Simulation summary

Formula	Space group	Theory	Real part of the relative permittivity at 633 nm	ε″(633 nm)
Au4Ga2Y3	C2/m	r2SCAN	-5.8	13
ZrNb2Si	Cmcm	r2SCAN	2.2	24
GeNi4P2Sr	P4/mmm	r2SCAN	-7.4	15
Al3In2RhSc3	P-62m	r2SCAN	0.65	20
MnPt6Ti	P4/mmm	r2SCAN	4.6	41
Ga9Mg2Y	P4/mmm	r2SCAN	-36	28
Rh6Sb3SiSr	P-6m2	r2SCAN	3.7	20
ZrPd4Sn	Cmmm	r2SCAN	7.3	17
Gd2Ni7	R-3m	r2SCAN	-6.0	25
Al7Ba2In	P-4m2	r2SCAN	3.1	33
FeNi2W	I4/mmm	r2SCAN	10	31
CaRh4Th	F-43m	r2SCAN	-13	22